Simulation summary

When a film of P2_1/m TaSe3 (10-1) on Fm-3m Rh (111) is calculated with r2SCAN+rVV10, the work of separation W_sep is 1.31 J m⁻², the shortest interfacial contact distance is 2.33 Å and the contact potential difference (CPD) is 0.04 eV.

We ran r2SCAN+rVV10 on Cr(110) on LiNbO3(11−20) (lithium niobate structure) (remark: this method failed a lab check: a work of adhesion's change between two substrates) and found that its work of separation W_sep is 1.99 J m⁻², its work of adhesion (limited to the metal's work of cohesion) is 1.99 J m⁻² and its wetting angle is 111 °.

We ran r2SCAN+rVV10 on orthorhombic perovskite-type LaScO3 (001) with a Rh (111) overlayer (remark: this method failed a lab check: a work of adhesion's change between two substrates) and found that its work of separation W_sep is 1.67 J m⁻², its work of adhesion (limited to the metal's work of cohesion) is 1.67 J m⁻² and its wetting angle is 112 °.

We ran r2SCAN+rVV10 on a film of I4/mmm WSi2 (101) on F-43m InAs (110) (remark: this method failed a lab check: work of separation) and found that its work of separation W_sep is 1.28 J m⁻².

When a film of P6_3/mmc PtSn (10-10) on P-6m2 WC (10-11) is calculated with r2SCAN+rVV10, the work of separation W_sep is 2.28 J m⁻², the shortest interfacial contact distance is 2.27 Å and the contact potential difference (CPD) is 0.32 eV.

When a film of P-3m1 Ta2C (0001) on I4/mmm MoSi2 (001) is calculated with r2SCAN+rVV10, the work of separation W_sep is 4.88 J m⁻², the shortest interfacial contact distance is 2.40 Å and the contact potential difference (CPD) is 0.47 eV.

When a film of Fm-3m Yb (111) on P6/mmm LaCu2 (0001) is calculated with r2SCAN+rVV10, the work of separation W_sep is 2.49 J m⁻², the shortest interfacial contact distance is 2.70 Å and the contact potential difference (CPD) is -1.44 eV.

When a film of I4_1/amd MoB (001) on Pnma Sr3SiO (010) is calculated with r2SCAN+rVV10 (remark: this method failed a lab check: work of separation), the work of separation W_sep is 1.46 J m⁻².

When a film of R3m GeTe (11-20) on R-3m CuInO2 (01-12) is calculated with r2SCAN+rVV10, the work of separation W_sep is 0.79 J m⁻², the shortest interfacial contact distance is 2.02 Å and the interface dipole barrier is 0.39 eV.

When a film of F-43m AlP (100) on I-42d ZnSnP2 (100), lattice match 3 is calculated with r2SCAN+rVV10, the ideal work of separation is 2.53 J m⁻², the shortest interfacial contact distance is 2.37 Å and the interface dipole potential step is 1.01 eV.

We ran r2SCAN+rVV10 on a film of C2/m ZnV2O6 (10-1) on I4/mmm XeF2 (110) and found that its work of separation W_sep is 0.28 J m⁻², its shortest interfacial contact distance is 2.09 Å and its interface dipole barrier is 0.69 eV.

We ran r2SCAN+rVV10 on a film of F-43m GaP (110) on F-43m SiC (110) and found that its work of separation W_sep is 2.42 J m⁻², its shortest interfacial contact distance is 1.89 Å and its interface dipole barrier is -0.26 eV.

We ran r2SCAN+rVV10 on rock salt-type TiN (110) with a Ce (001) overlayer and found that its work of separation W_sep is 3.40 J m⁻², its work of adhesion (limited to the metal's work of cohesion) is 2.92 J m⁻², its wetting angle is 0 ° and its film–substrate separation is 2.11 Å.

We ran r2SCAN+rVV10 on I4/mmm Pt2Si(100) on I4/mcm Ta2B(001) and found that its work of separation W_sep is 4.55 J m⁻², its shortest interfacial contact distance is 2.64 Å and its contact potential difference (CPD) is 0.35 eV.

When Ir(001) on HfO2(110) (polar orthorhombic hafnia structure) is calculated with r2SCAN+rVV10 (remark: this method failed a lab check: a work of adhesion's change between two substrates), the work of separation W_sep is 2.20 J m⁻², the work of adhesion (limited to the metal's work of cohesion) is 2.20 J m⁻² and the wetting angle is 112 °.

When a film of R-3c Ga2O3 (01-12) on Fm-3m ZrO2 (110) is calculated with r2SCAN+rVV10, the work of separation W_sep is 2.02 J m⁻², the shortest interfacial contact distance is 1.88 Å and the interface dipole barrier is 0.98 eV.